First-principles data

formula & symmetry & system & method & result & experimental value \\
\hline
WMoS2Se2 & P-6m2 & Fe substituting for Mo, 1 in 4 & PBE+D3(BJ) & unit-cell parameter a 3.217 angstrom; lattice parameter c 12.33 angstrom; avg. dopant–NN distance (6 neighbors) 2.345 angstrom; atomic volume change ΔΩ/Ω0 -0.464 % & - \\
CdSnO3 & Pnma & Ga substituting for Cd, 1 in 8 & DFT (PBEsol) & unit-cell parameter a 5.574 angstrom; cell parameter along the b axis 7.967 angstrom; lattice parameter c 5.491 angstrom; avg. dopant–NN distance (8 neighbors) 2.466 angstrom; atomic volume change ΔΩ/Ω0 -0.045 % & - \\
In2Ga2S3Se & P3m1 & - & PBE+D3(BJ) & unit-cell parameter a 3.764 angstrom; lattice parameter c 16.08 angstrom & - \\
1T-TiS2 & - & substitutional tantalum on the titanium site (TaTi), 1 in every 9 substituted & r²SCAN+D3(BJ) & unit-cell parameter a 3.398 angstrom; lattice parameter c 5.718 angstrom; avg. dopant–NN distance (6 neighbors) 2.438 angstrom; atomic volume change ΔΩ/Ω0 0.284 % & - \\
MnP-type PtSi & - & substitutional germanium on the silicon site (GeSi), 6.25% Ge substitution & DFT (PBEsol) & unit-cell parameter a 5.573 angstrom; cell parameter along the b axis 3.628 angstrom; lattice parameter c 5.922 angstrom; avg. dopant–NN distance (8 neighbors) 2.653 angstrom; atomic volume change ΔΩ/Ω0 0.520 % & - \\
HfTiO4 & P21 & - & DFT (PBEsol) & unit-cell parameter a 4.950 angstrom; cell parameter along the b axis 5.045 angstrom; lattice parameter c 5.114 angstrom; D_calc 7.656 g/cm³; ⟨dNN⟩ 1.990 angstrom; angle β between the conventional lattice vectors a and c 99.54 deg & HfTiO4 (Pbcn): density 7.21 g/cm³ \\
MnTe & Cmcm, #63 & - & DFT (PBEsol) & unit-cell parameter a 3.924 angstrom; cell parameter along the b axis 7.351 angstrom; lattice parameter c 5.881 angstrom & - \\
Ti2NbAl3 & P-3m1 & Ge substituting for Al (11-fold site), 1 in 18 & DFT (PBEsol) & unit-cell parameter a 4.508 angstrom; lattice parameter c 5.474 angstrom; avg. dopant–NN distance (11 neighbors) 2.814 angstrom; atomic volume change ΔΩ/Ω0 -0.220 % & - \\
ordered MgSn0.5Si0.5N2 & I-4, #82 & substitutional copper on the magnesium site (CuMg) (site 2 of 2), 1 in every 8 substituted & DFT (PBE) & unit-cell parameter a 4.738 angstrom; lattice parameter c 8.840 angstrom; avg. dopant–NN distance (4 neighbors) 2.112 angstrom; atomic volume change ΔΩ/Ω0 -0.572 % & - \\
PbSb2O3S3 & Cm, #8 & substitutional germanium on the antimony site (GeSb), 1 in every 6 substituted & DFT (r2SCAN) & unit-cell parameter a 5.823 angstrom; cell parameter along the b axis 9.809 angstrom; lattice parameter c 5.998 angstrom; avg. dopant–NN distance (3 neighbors) 1.848 angstrom; atomic volume change ΔΩ/Ω0 -0.287 % & - \\
VF3 & R-3c & - & DFT (r2SCAN) & unit-cell parameter a 5.011 angstrom; lattice parameter c 13.53 angstrom; D_calc 3.656 g/cm³; ⟨dNN⟩ 1.941 angstrom; average bond length from V to its 6 closest atoms 1.941 angstrom & a = 5.17, c = 13.4 Å (VF3 type), density 3392 kg/m³, or 3.392 g/cm³ (292 K) \\
SnMoS4 & Cm, #8 & - & PBE+D3(BJ) & unit-cell parameter a 11.38 angstrom; cell parameter along the b axis 3.354 angstrom; lattice parameter c 6.242 angstrom; D_calc 4.864 g/cm³; ⟨dNN⟩ 2.440 angstrom; angle β between the conventional lattice vectors a and c 100.6 deg & - \\